First-principles data

Compound; Case; Functional; Remark; Result
Ni substituting for Si at the tetragonal MoSi2(110)/Ti-terminated TiN(111) coincidence interface; one solute atom per 0.71 nm², matched at 4:9 surface cells, rotated by 0.1°, TiN strained by 0.9% and 0.6%; RPBE; "the same calculation in r2SCAN missed its lab check; an idealized interface, with no sites tried inside the TiN; the conductor would break within itself first"; Rice-Wang change in the work of separation per solute atom (negative if embrittling) (solute on the TiN fracture surface) 0.39 eV
fcc Cu Σ3(112)[1-10] symmetrical tilt grain boundary with Fe solute; one solute atom per 0.63 nm²; r²SCAN; only its sign was checked against measurements; "Rice-Wang change in the work of separation per solute atom (negative if embrittling) (solute at its most stable site on either fracture surface) 0.03 eV; change in the work of separation per area (solute at its most stable site on either fracture surface) 0.01 J/m²"
Re at the coincidence interface of Cu(111) with N-terminated WC-type TaN(0001); one solute atom per 0.66 nm², matched at 4:3 surface cells, rotated by 30°, TaN strained by -0.6% and -0.6%; RPBE; "the same calculation in r2SCAN missed its lab check; an idealized interface, with no sites tried inside the TaN; the fracture surfaces are metastable"; Rice-Wang change in the work of separation per solute atom (negative if embrittling) (solute on the TaN fracture surface) -0.01 eV
substitutional Al on an Si site at the coincidence interface between tetragonal MoSi2(110) and O-terminated α-quartz SiO2(0001); one solute atom per 1.59 nm², matched at 9:7 surface cells, rotated by 19°, SiO2 strained by 4.4% and 4%; GGA-PBEsol; "the same calculation in r2SCAN missed its lab check; an idealized interface, with no sites tried inside the SiO2; the partner has distorted; the conductor would break within itself first; the fracture surfaces are metastable; the bare oxygen-rich face may have a lower form"; Rice-Wang change in the work of separation per solute atom (negative if embrittling) (solute on the MoSi2 fracture surface) 0.61 eV
interstitial N at the coincidence interface of tetragonal MoSi2(110) with N-terminated wurtzite AlN(000-1); one solute atom per 0.71 nm², matched at 4:9 surface cells, rotated by 0.1°, AlN strained by -2.8% and -3.1%; r²SCAN; "this method missed its lab check; an idealized interface, with no sites tried inside the AlN; on the faces it's nearly two separate defects; may depend strongly on the coverage; the conductor would break within itself first; the fracture surfaces are metastable"; "Rice-Wang change in the work of separation per solute atom (negative if embrittling) (solute on the MoSi2 fracture surface) -1.05 eV; change in the work of separation per area (solute on the MoSi2 fracture surface) -0.24 J/m²"
silver at the coincidence-lattice interface between Mo(110) and the N-terminated (000-1) face of wurtzite-structure AlN; one solute atom per 0.84 nm², matched at 6:5 surface cells, rotated by 19.5°, AlN strained by 1.4% and -0.6%; RPBE; "the same calculation in r2SCAN missed its lab check; an idealized interface, with no sites tried inside the AlN"; Rice-Wang change in the work of separation per solute atom (negative if embrittling) (solute on the Mo fracture surface) -1.03 eV
S at the (20-21)[1-210] symmetric tilt grain boundary of hcp Ru; one solute atom per 0.72 nm²; r²SCAN; "only its sign was checked against measurements; the host has moments that may be an artifact"; "Rice-Wang change in the work of separation per solute atom (negative if embrittling) (solute left where the cleavage finds it) -2.54 eV; change in the work of separation per area (solute left where the cleavage finds it) -0.57 J/m²"
Ti substituting for Al at the coincidence interface of Al3Sc(111) with Ru(0001); one solute atom per 0.87 nm², matched at 3:13 surface cells, rotated by 16.1°, Ru strained by 2.7% and 2.7%; r²SCAN; "this method missed its lab check; an idealized interface, with no sites tried inside the Ru; the conductor would break within itself first"; "Rice-Wang change in the work of separation per solute atom (negative if embrittling) (solute on the Al3Sc fracture surface) 0.45 eV; change in the work of separation per area (solute on the Al3Sc fracture surface) 0.08 J/m²"